First-principles data

According to HSE06-D3(BJ)//r²SCAN+rVV10, the reaction Hf(C2H5)4* → Hf vacancy + Hf(C2H5)4(g) at a top Hf atom (originally bonded to 6 F) on HfF4(-111) (1.78 nm² cell) (remark: not checked against measurements) has an etch product desorption energy of 1.99 eV.
At the transition-state theory on rev-vdW-DF2//r²SCAN+rVV10 level, the reaction AsH2C(CH3)3(g) + CH3* → AsHC(CH3)3* + CH4(g) (exchange with a surface group; the molecule's H atom bonds to the surface group's C atom, and the rest of the molecule stays on the surface) at a surface Al atom on otherwise clean AlAs(110) (a neighbouring As bears H, 1.36 nm² cell) (remark: not checked against measurements) shows a log10 of the rate coefficient in s⁻¹ for crossing the barrier out of the adsorbed state at 400 °C of 4.8, a log10 of the rate coefficient in s⁻¹ for crossing the barrier out of the adsorbed state at 550 °C of 6.2 and a log10 of the rate coefficient in s⁻¹ for crossing the barrier out of the adsorbed state at 700 °C of 7.1.
According to r²SCAN, an In atom (neighbours O at 2.12, 2.12, 2.15, 2.15, 2.20 and 2.30 Å; nearest metal Zn at 3.02 Å; 2.78 Å from the defect) at interstitial H (charge +1; as a hydroxyl; nearest metals In at 2.5 Å, Zn at 2.6 Å, In at 2.6 Å, Zn at 2.7 Å and Zn at 2.8 Å) in amorphous indium gallium zinc oxide with an atomic ratio of In:Ga:Zn = 2:1:3 (remark: such values missed their lab check, which had only other elements; a learned potential made the glass) has a ¹¹⁵In NMR quadrupolar coupling parameter C_Q of -105 MHz and a η_Q of 0.71.
At the r²SCAN level, a Ga atom (bonded to 5 O; 3.92 Å from the defect) at an O vacancy holding one H (charge -1; as H on metal; the missing O was bonded to 3 In and 1 Zn; nearest metals In at 1.7 Å, Zn at 1.7 Å, In at 2.1 Å, In at 2.5 Å and Ga at 3.6 Å) in amorphous InGaZnO4 (a-InGaZnO4) (remark: not checked against measurements; a learned potential made the glass; it may ionize in a larger cell; metals trap two of the electrons, and in HSE06 such forms are almost never as stable as charge +1; without the cell's charged background, about 0.2 eV higher per unit of positive charge; with the core hole its sign may differ) shows a Ga 1s binding energy shift in the initial-state approximation, relative to the Ga mean in the pristine film of -0.01 eV and an initial-state contribution to the Ga 1s binding energy shift, referenced to the same atom with no defect present of -0.03 eV.
According to r²SCAN+rVV10, a tetragonal-phase (P4mm) PbTiO3 (001) capacitor with a SrO-ended SrRuO3(001) lower electrode and a SrO-ended SrVO3(001) upper electrode, shorted (17 cation planes thick, ending in TiO2, cubic perovskite SrRuO3 and cubic perovskite SrVO3 strained to fit the film, abrupt single-domain model, polarized away from the top interface, planes counted from the interface that the polarization points away from) (remark: not checked against measurements) has a LDOS at E_F (cation plane 13) of 0.019 per eV per cation, a LDOS at E_F (cation plane 14) of 0.0015 per eV per cation, a LDOS at E_F (cation plane 15) of 0.21 per eV per cation, a LDOS at E_F (cation plane 16) of 0.0036 per eV per cation and a LDOS at E_F (cation plane 17) of 0.17 per eV per cation.
According to RPBE//r²SCAN+rVV10, initially bare Si(111), with adatoms and rest atoms (2×2), after adsorbing 10.4 Cl per nm² (1.53 nm² cell) (remark: a rebuilt layer, which a real surface needn't reach; r2SCAN+rVV10 missed its lab check on level shifts) has a vacuum level offset between the modified and unmodified surfaces (modified minus unmodified), referenced to the bulk-like region of the slab of 0.95 eV.
At the HSE06 ΔSCF on r²SCAN geometries level, a Zn atom (neighbours O at 2.01, 2.02, 2.04 and 2.07 Å; H at 1.69 Å; nearest metal Ga at 2.76 Å; 1.69 Å from the defect) at interstitial H (charge -1; as H on metal; nearest metals Zn at 1.7 Å, Ga at 1.7 Å, Zn at 2.5 Å, Zn at 2.9 Å and Zn at 3.1 Å) in amorphous indium gallium zinc oxide with an atomic ratio of In:Ga:Zn = 1:3:6 (remark: not checked against measurements; a learned potential made the glass; usually not the lowest form at this charge; without the cell's charged background, about 0.2 eV higher per unit of positive charge) shows a Zn 2p core-level shift (CLS) from the mean Zn binding energy in the pristine film of -0.31 eV.
At the r²SCAN level, pentamolybdenum trisilicide [I4/mcm] (W5Si3 structure, under uniaxial tensile stress along [110]) shows a ν_min of the Γ optical modes at 10% tensile strain, imaginary as negative of 2.32 THz.
At the GGA-PBEsol level, the band of the Si-O stretch of O bonded to Hf and Si (mixed with the Hf-O stretch of O bonded to Hf and Si; one mode per cell) at the reacting site before the step Hf-O-H* + SiMe3(NMe2) → Hf-O-SiMe3* + HNMe2 (earlier: HfCl4 binds at O-H and loses Cl as HCl, then H2O replaces the grafted group's Cl with OH, releasing HCl (three times)) on α-cristobalite SiO2(101) surface with 4.9 single silanol groups per nm² (simulation cell of 1.6 nm²) (remark: such values missed their lab check in r2SCAN+rVV10) shows a harmonic frequency of 1026 cm-1.
According to optB88-vdW//rev-vdW-DF2, the reaction BH3* → BH2* + H* on Rh(211) precovered with 1.7 acac per nm² (1.78 nm² cell, acac: acetylacetonate) (remark: the same calculation in rev-vdW-DF2 missed its lab check on clean surfaces' barriers; an adsorbed state may be short-lived) has a reverse activation energy relative to the separately adsorbed products of 0.48 eV.
At the transition-state theory on r²SCAN+rVV10 with PBEsol's prefactor level, a single Pd adatom at an A step (with a square microfacet) of Pt(111) (remark: this method missed its lab check on barriers; the slab's magnetism may be an artefact) shows a Γ_hop per path on the terrace at 25 °C of 2.9e+08 s⁻¹, a Γ_hop per path on the terrace at 100 °C of 1.7e+09 s⁻¹, a Γ_hop per path on the terrace at 250 °C of 1.3e+10 s⁻¹ and a Γ_hop per path on the terrace at 400 °C of 4.1e+10 s⁻¹.
According to HSE, manganese at the germanium position (Mn_Ge) in tetragonal germanium(IV) oxide (charge 0, spin 3/2, about D2h symmetry, nucleus: O with 3 Ge at 1.88 to 1.91 Å, 3.93 Å from the atom with the most spin, mean of 8 alike) has an oxygen-17 hyperfine interaction tensor eigenvalue closest to zero of -0.06 MHz, an oxygen-17 hyperfine interaction tensor eigenvalue with the middle absolute value of -0.09 MHz, a largest-magnitude principal value of the ¹⁷O hyperfine tensor of -0.79 MHz and a core contribution to the ¹⁷O Fermi contact term of 0.05 MHz.
At the optB88-vdW//rev-vdW-DF2 level, the reaction Ir(CH2CHCH2)(CO)* → Ir(CH2CHCH2)* + CO* on Ir(100) (remark: the same calculation in rev-vdW-DF2 missed its lab check) shows an activation energy from the adsorbed reactant of 0.22 eV.
According to r²SCAN + Kubo-Greenwood on PBEsol geometries, randomly distributed substitutional Nb on Ni sites in nickel monosilicide [Pnma] (mean over directions with stationary atoms, defect-to-lattice-site ratio 3.1:100, or 6% of the nickel positions) has a ρ_res of 95.9 μΩ cm and a ratio of residual resistivity ρ_0 to defect content of 31 μΩ cm per % of sites.
At the r²SCAN level, H at the fcc Au Σ5 (210)[001] symmetric tilt GB (1 solute atom per 0.76 nm²) (remark: not checked against measurements) shows a FS segregation energy with the solute in its most stable site on either fracture surface, interstitial site in bulk Au as zero (negative = bound) of -0.94 eV.
At the RPBE//r²SCAN+rVV10 level, the initially bare SrO-terminated tetragonal SrTiO3(001) surface with 2 F in place of each of 9.9 O per nm² (cell area 1.21 nm²) (remark: a rebuilt layer, which a real surface needn't reach) shows a vacuum level offset between the modified and unmodified surfaces (modified minus unmodified), referenced to the bulk-like region of the slab of 1.55 eV.